First-principles data

tetragonal MoTh2C2 in I4/mmm | PET-OMat, quasi-harmonic to first order (on a structure that the potential relaxed and DFT didn't) | direction-averaged linear CTE at 300 K (MLIP): 5.2 ppm/°C | mean linear thermal expansion coefficient from 300 to 1000 K predicted by a machine-learning potential: 5.8 ppm/°C | Grüneisen parameter γ at 300 K (MLIP): 1.14 | lattice thermal expansion coefficient (1/a)(da/dT) at 300 K with an ML potential: 5.1 ppm/°C | linear thermal expansion coefficient along the b axis at 300 K from a machine-learned potential: 5.1 ppm/°C | αc (300 K, MLIP): 5.5 ppm/°C
BiAlCl6 in P-31c | HSE06 | calculated minimum vertical gap between the valence and conduction bands: 4.71 eV
berndtite (tin disulfide) in P-3m1 | derived from perturbation theory for the dielectric response (r²SCAN) | refractive index for light polarised along the slowest principal axis: 2.74 | ⟨Z*⟩(Sn): 3.86 e
rhombohedral ordered BaMg0.5Cd1.5 in R-3m | r²SCAN+rVV10 | calculated band-gap energy: 0.00 eV